When the intermediate in the aqueous oxidation of the Si-Ge bond of Si(GeH₃)(OH)₂-GeH₃ (a cluster model of SiGe) by HO₂⁻ (4 further explicit waters, etchant at 1 mol/L, multistep oxidation; at this point: adduct) is calculated with ωB97M-V/SMD//B3LYP-D4, the Si-Ge Wiberg bond order (bond to the leaving group) is 0.80, the IAO partial charge of the central Si is 1.28 e and the intrinsic atomic orbital (IAO) charge of the departing germanium is 0.10 e.
We ran ωB97M-V/SMD//B3LYP-D4 on the transition state in the aqueous oxidation of the Si-Ge bond of SiH(GeH3)(OH)-GeH3 (a cluster model of SiGe) by ClO⁻ (3 further explicit waters, etchant at 1 mol/L, one-step oxidation; at this point: Si-O forms, Ge-O forms, Si-Ge breaks and O-Cl breaks) and found that its Si-Ge Wiberg bond order (bond to the leaving group) is 0.93, its IAO partial charge of the central Si is 0.78 e, its intrinsic atomic orbital (IAO) charge of the departing germanium is 0.17 e and its Si-O Wiberg bond order (forming bond) is 0.17.